bare Cu(111) surface, F atom (bonded to 2 Cu of the surface) of intact adsorbed IF5, at a coverage of 1.14/nm²; r²SCAN+rVV10 (remark: partly dissociated, with a bond stretched by over 18%); distance from F to the nearest surface Cu atom: 2.10 Å; length of the longest bond from fluorine to surface copper: 2.11 Å; z − z(top heavy atom of the adsorbate-free surface): 1.7 Å